HfB2 [P6/mmm], AlB2-type structure, in shear on (10-10) along [-12-10], other stresses relaxed by DFT-r2SCAN (remark: not checked against measurements) => engineering shear strain γ$_m$ corresponding to the stress maximum 21 %
SiC [F-43m, cubic], pure shear stress on the (110) plane in the [001] direction by DFT-r2SCAN (remark: not checked against measurements) => engineering shear strain γ$_m$ corresponding to the stress maximum 26.2 %
CuAl$_2$ [I4/mcm, tetragonal], C16-type, sheared along [001] on the (110) plane, remaining stresses relaxed to zero by DFT-r2SCAN (remark: not checked against measurements; the structure may change to another form before the highest stress; in r2SCAN an instability sets in before the peak) => engineering shear strain γ$_m$ corresponding to the stress maximum 35 %